Computed values

formula	space group	theory	remark	result
VMoCo4	C2/m, no. 12	PET-OMat-S (machine-learned potential)	-	G_VRH 89.89 GPa; E_VRH 235.1 GPa; frequency of the highest optical mode at Γ in the computed cell 292.8 cm^-1; Poisson's ratio from the Hill-averaged bulk and shear moduli 0.307; longitudinal sound velocity v_l (polycrystalline) 5.986 km/s; shear sound speed (polycrystalline) 3.156 km/s
In4PSb3	Pmm2	DFT (PBEsol)	doubtful	G_VRH 22.40 GPa; E_VRH 58.00 GPa; Poisson's ratio from the Hill-averaged bulk and shear moduli 0.295; empirically estimated Vickers hardness 3.382 GPa; longitudinal sound velocity v_l (polycrystalline) 3.731 km/s; shear sound speed (polycrystalline) 2.013 km/s
SrSi2	P4_332, no. 212	PET-MAD-S 1.6 (machine-learned potential)	-	G_VRH 25.42 GPa; E_VRH 66.91 GPa; C11 77.18 GPa; C12 52.35 GPa; C44 40.91 GPa; Poisson's ratio from the Hill-averaged bulk and shear moduli 0.316
In5N2As3	R3m, no. 160	PET-OMAD-S (machine-learned potential)	-	G_VRH 25.00 GPa; E_VRH 67.01 GPa; C11 103.6 GPa; C12 50.25 GPa; C13 46.39 GPa; C33 138.6 GPa
CuRu3	Pm-3m	PET-OMat-S (machine-learned potential)	-	G_VRH 91.08 GPa; E_VRH 243.2 GPa; frequency of the highest optical mode at Γ in the computed cell 211.8 cm^-1; ΔH_mix from the Fm-3m end members Cu and Ru 273.6 meV/atom; Poisson's ratio from the Hill-averaged bulk and shear moduli 0.335; longitudinal sound velocity v_l (polycrystalline) 5.703 km/s
Li4CaMgSi2	R3m, no. 160	PET-OMat-S (machine-learned potential)	-	G_VRH 20.88 GPa; E_VRH 51.18 GPa; C11 83.57 GPa; C12 14.23 GPa; C13 19.10 GPa; C33 32.42 GPa
HfTa2C3	Immm, no. 71	PET-MAD-S 1.6 (machine-learned potential)	-	G_VRH 145.6 GPa; E_VRH 364.8 GPa; Poisson's ratio from the Hill-averaged bulk and shear moduli 0.253; longitudinal sound velocity v_l (polycrystalline) 5.628 km/s; shear sound speed (polycrystalline) 3.237 km/s; Debye temperature (elastic) 474.4 K
SnSi3	Fmm2, no. 42	r2SCAN meta-GGA	-	G_VRH 40.42 GPa; E_VRH 102.0 GPa; ΔH_mix from the I4/mmm end members Si and Sn 99.50 meV/atom